Simulation summary

| formula | symmetry | method | formation energy per atom [eV per atom] |
|---|---|---|---|
| ordered Sn0.5Ge0.5O2 | Cmmm, orthorhombic | RPA@r2SCAN | -1.85 |